[rev-vdW-DF2] SiH on the (111) surface of rhodium precovered with 7.0 SiCl species per nm², 1.01 nm² cell: minimum adsorbate–surface Si–Rh distance = 2.28 angstrom, intramolecular Si–H bond length of the adsorbed species = 1.50 angstrom